Computed values

At the WC level, beta-CuCNS in R3m, no. 160 (-1.6% strain applied along the [112̄0] axis) shows an average electron effective mass of 0.51 m0.
According to rVV10, ordered GaSe₀.₆₂₅S₀.₃₇₅ in P3m1, no. 156 has an average electron effective mass of 0.11 m0.
According to GAM, MgHfPb₂O₆ in F4̄3m, no. 216 has an average electron effective mass of 0.36 m0.
At the mBEEF level, Li₂PbGeSe₄ in I4̄2m, no. 121 (remark: doubtful: it relaxed to a cell whose proportions differ from the given one's by over 8%) shows an average electron effective mass of 0.46 m0.